First-principles data

With DFT (r2SCAN), we obtain for Mg4V2O9 (space group P-3c1) an elastic constant C11 of 308 GPa, an elastic constant C12 of 130 GPa, an elastic constant C13 of 84.4 GPa, an elastic constant C33 of 309 GPa, an elastic constant C44 of 50.3 GPa and an elastic constant C14 of 23.9 GPa. Calculations on Sc6CBi2 (space group Fm-3m) with DFT (r2SCAN) yield an elastic constant C11 of 96.0 GPa, an elastic constant C12 of 64.1 GPa and an elastic constant C44 of 53.2 GPa. Calculations on BaZr(BO3)2 (space group R-3c) with DFT (r2SCAN) yield an elastic constant C11 of 231 GPa, an elastic constant C12 of 77.7 GPa, an elastic constant C13 of 69.1 GPa, an elastic constant C33 of 89.9 GPa, an elastic constant C44 of 17.1 GPa and an elastic constant C14 of -6.9 GPa. With DFT (r2SCAN), we obtain for Zr4RhPd3 (space group Pm) an elastic constant C44 of 57.5 GPa, an elastic constant C55 of 25.5 GPa, an elastic constant C66 of 57.4 GPa, an elastic constant C15 of 0.2 GPa, an elastic constant C25 of 2.0 GPa and an elastic constant C35 of 1.1 GPa. Calculations on Fe₃V₂WP₆O₂₄ (space group R3, #146) with r2SCAN+U yield an elastic constant C15 of -1.9 GPa. Calculations on the Sr-Pd-Au compound SrPd₄Au₂ (space group I4/mmm, #139) with DFT (r2SCAN) yield an elastic constant C11 of 164 GPa, an elastic constant C12 of 115 GPa, an elastic constant C13 of 86.3 GPa, an elastic constant C33 of 214 GPa, an elastic constant C44 of 32.5 GPa and an elastic constant C66 of 49.8 GPa. With DFT (r2SCAN), we obtain for vanadium molybdenum sulfide (VMo₂S₄) (space group C2/m, #12) an elastic constant C46 of 12.0 GPa. With r2SCAN+U+rVV10, we obtain for CoP₂F₁₂ (space group P1̄, #2) an elastic constant C11 of 52.5 GPa, an elastic constant C12 of 16.6 GPa, an elastic constant C13 of 14.8 GPa, an elastic constant C22 of 82.8 GPa, an elastic constant C23 of 19.5 GPa and an elastic constant C33 of 40.9 GPa.